compound; case; functional; remark; result
amorphous In-Ga-Zn oxide (In:Ga:Zn = 1:1:2); "O atom (bonded to 1 In and 3 Zn; 3.00 Å from the defect) at interstitial H (charge -1; as H on metal; nearest metals In at 1.8 Å, In at 1.9 Å, Zn at 2.2 Å, Zn at 2.9 Å and Zn at 3.2 Å)"; LAK on r2SCAN geometries; "such values missed their lab check; a learned potential made the glass; usually not the lowest form at this charge; includes a lasting rearrangement of the glass; the sign means little, as η is near 1"; C_Q (e²qQ/h) of ¹⁷O 1.76 MHz
non-crystalline In–Ga–Zn oxide with [In]:[Ga]:[Zn] = 3:1:2; "In atom (with a share of the trapped electrons; neighbours O at 2.12, 2.14, 2.30 and 2.37 Å; nearest metal In at 2.87 Å; 1.69 Å from the defect) at an O vacancy holding one H (charge -1; as H on metal; the missing O was bonded to 2 In and 2 Zn; nearest metals In at 1.3 Å, In at 1.7 Å, In at 2.8 Å, Zn at 3.8 Å and Ga at 3.8 Å)"; r2SCAN; "not checked against measurements; a learned potential made the glass; metals trap two of the electrons, and in HSE06 such forms are almost never as stable as charge +1; without the cell's charged background, about 0.2 eV higher per unit of positive charge; with the core hole its sign may differ"; "initial-state indium 1s core-electron binding energy minus its mean value in the film without defects 0.20 eV; initial-state In 1s core-level shift (CLS) from the same atom's binding energy in the pristine structure 0.45 eV"